Simulation summary

Calculations on tetragonal zirconium zinc antimonide (Zr₄ZnSb) (P4/mcc) with r²SCAN yield a ρλ product along the least favorable axis of 17.9 ×10⁻¹⁶ Ω m².